Simulation summary

According to MS-B86bl, tetragonal AuCo2Hf (No. 123) has a density of states within about 0.4 eV of the Fermi level of 0.359 states/eV per atom, a spin polarisation near the Fermi level of -60.97 % and a largest spin moment on one atom of 0.712 μB.
At the r2SCAN+D3(BJ) level, tetragonal CuLiNaPS4 (No. 82) shows a lowest optical phonon at the zone centre (negative if imaginary) of 73.05 cm⁻¹, a mean electronic relative permittivity of 5.151, a long-wavelength refractive index (mean over directions) of 2.270 and a birefringence (extraordinary less ordinary index) of -0.007.
According to PET-OMat-S (machine-learned potential), tetragonal GaNiPd2 (No. 123) has a lowest optical phonon at the zone centre (negative if imaginary) of 101.4 cm⁻¹.
According to optB86b-vdW, RuAgO4 (I-4) has a theoretical band gap of 0.00 eV.